## Ag2 Se1 Si1 Sr1 Te3 (P1, triclinic)
PET-OMat-S (machine-learned potential) results
formation energy: -0.54 eV atom⁻¹

## Pb2HgO2Cl2 (C2/m)
PBEsol results
shear modulus (VRH average): 13.79 GPa
Young's modulus (Voigt–Reuss–Hill average): 36.07 GPa
Poisson's ratio νH in the Hill approximation: 0.308
aggregate compressional wave velocity VP: 2.511 km/s
shear sound speed (polycrystalline): 1.322 km/s
Debye temperature from elastic constants: 158.0 K

## Hf1 Pd6 Sc1 (P4/mmm, tetragonal)
r2SCAN results
average volume per atom: 15.7 Å³ per atom

## Ge1 W3 (Pm-3n, cubic), neutral tungsten on the germanium site (W(Ge)), supercell of 32 atoms, under tungsten-rich conditions
PBEsol results
energy of formation: 0.73 eV

## CsCl-type PdAl, gallium replacing palladium (Ga(Pd)), sublattice concentration 1/16
r2SCAN results
density of states within about 0.4 eV of the Fermi energy: 0.286 states/eV per atom

## Mg2Cd2S3Se (Cmmm), neutral Cd vacancy, 32-atom cell
r2SCAN results
average outward displacement of the defect's nearest neighbors: 0.063 Å
maximum host-atom displacement: 0.116 Å

## Al1 N4 Sc1 Y2 (I-4, tetragonal)
HSE06 results
calculated maximum gap around the Fermi energy: 3.283 eV
calculated gap between the highest occupied and lowest unoccupied levels: 3.283 eV

## Ag2 Se1 Si1 Te2 (Cm, monoclinic), aluminum replacing silicon (Al(Si)), sublattice concentration 1/6
r2SCAN results
unit cell dimension a: 7.532 Å
b: 13.05 Å
c-axis lattice parameter: 6.948 Å
average distance from the dopant site to its 4 nearest neighbors: 2.521 Å
volumetric strain based on volume per atom: 0.142 %

## strontium orthostannate (Sr2SnO4) (P4_2/ncm, tetragonal), sulfur replacing oxygen (S(O)) (site 1 of 3), sublattice concentration 1/16
PBEsol results
energy of substitution: 3.61 eV

## Sr2Zn2In5Ga (Amm2)
r2SCAN results
⟨dNN⟩ for Ga: 2.478 Å

## Co3 Ge1 Mn2 (P-3m1, trigonal)
PBEsol results
density of states within about 0.4 eV of the Fermi energy: 0.508 states/eV per atom
spin polarization around the Fermi energy: 77.20 %
maximum local spin moment: 2.908 μB

## BaCa3Ge2 (Pmc21), (110) surface, 8.6 Å film
r2SCAN results
E_surf: 0.69 J/m^2

## Al1 Ge2 O6 Ta1, bismuth replacing germanium (Bi(Ge)) in a sheet, sublattice concentration 1/6
rSCAN results
net spin magnetisation per cell: 1 μB
maximum local spin moment: 0.282 μB

## C1 Cr1 N4 Ti4 (R3m, rhombohedral), neutral carbon interstitial (C(i)), periodic cell with 40 atoms
PBEsol results
density of states within about 0.4 eV of the Fermi energy: 0.408 states/eV per atom
spin polarization around the Fermi energy: 5.85 %
maximum local spin moment: 1.925 μB

## La1 Ni2 P1 Sn1 (P4/nmm, tetragonal)
PBEsol results
density of states within about 0.2 eV of the Fermi energy: 0.612 states/eV per atom

## Li2 Mg1 O4 Ti1 (I-4m2, tetragonal), (100) surface, 6.0 Å slab
r2SCAN results
electron affinity: 3.49 eV

## Ba2 Ge2 Mg1 Zn1 (C2/m, monoclinic)
PBEsol results
formation energy: -0.48 eV atom⁻¹

## La6 Lu1 O2 Y1 (Pmma, orthorhombic)
r2SCAN+D3(BJ) results
calculated E_gap: 0.00 eV

## NbNi2Al (P4/mmm)
LDA results
density of states within about 0.2 eV of the Fermi energy: 0.697 states/eV per atom
average vF: 4.256 10⁵ m/s

## La2 Mo1 O6 (P2_1/c, monoclinic), neutral lanthanum interstitial (La(i)), vs. pure elements, 36 atoms/cell
r2SCAN results
energy of formation: -3.62 eV

## V5Cu (C2/m), Ag substituting for Cu, 1 in 4
r2SCAN+SOC results
density of states within about 0.4 eV of the Fermi energy: 1.090 states/eV per atom

## CdZn3STe3 (Amm2)
BEEF-vdW results
formation energy: -0.53 eV atom⁻¹

## TiTe (I41md)
HSE06 results
calculated gap between the highest occupied and lowest unoccupied levels: 0.068 eV

## Ta4GaAlC2 (P-6m2), (11-20) surface, 7.7 Å film
r2SCAN results
E_surf: 2.86 J/m^2

## Cd6SSe5 (P31m)
SevenNet-0 (machine-learned potential) results
shear modulus (VRH average): 13.13 GPa
Young's modulus (Voigt–Reuss–Hill average): 35.93 GPa
second-order elastic constant C11: 64.09 GPa
second-order elastic constant C12: 39.55 GPa
second-order elastic constant C13: 32.95 GPa
second-order elastic constant C33: 70.45 GPa

## nickel(II) selenide (NiSe) (P4_2/mnm, tetragonal), (001) surface, 10.7 Å slab
HSE06 results
calculated E_gap: 0.00 eV

## C2 Cu2 N2 S1 Se1 (Pm, monoclinic)
PBEsol results
harmonic average of the effective mass of holes over crystal directions: 0.558 m_0

## Bi2 Mg2 Sr1 (C2/m, monoclinic), (110) surface, 9.0 Å slab
r2SCAN results
E_surf: 0.46 J/m^2

## Al1 C1 Ti3 (R-3m, rhombohedral), cadmium replacing aluminum (Cd(Al)), sublattice concentration 1/7
r2SCAN+SOC results
density of states within about 0.4 eV of the Fermi energy: 0.623 states/eV per atom

## Pd3 Sr2 (Cmce, orthorhombic)
HSE06 results
remark: doubtful: it includes the strain energy of another functional's geometry
formation energy: -0.74 eV atom⁻¹

## ScPdIn2 (Cmcm), (001) surface, 14.5 Å film
r2SCAN results
E_surf: 1.32 J/m^2

## cotunnite hafnium dioxide (Pnma, orthorhombic), strontium replacing hafnium (Sr(Hf)), sublattice concentration 1/16
r2SCAN results
net spin magnetisation per cell: 2 μB
maximum local spin moment: 0.489 μB